DFT results

## Al$_5$C$_3$N in P6$_3$/mmc, B dopant on a C site (BC), Wyckoff site 2a, x = 0, y = 0, z = 0
r2SCAN with HSE06 band edges results
remark: further charges may be stable
unpaired electrons (charge 0): 1
unpaired electrons (charge -1): 0.00

## AuCuSe$_4$ in P2$_1$/m, N dopant on a Se site (NSe), Wyck. 2e, frac. coords [0.57, 0.25, 0.63]
r2SCAN with HSE06 band edges results
unpaired electrons (charge 0): 1
unpaired electrons (charge -1): 0.00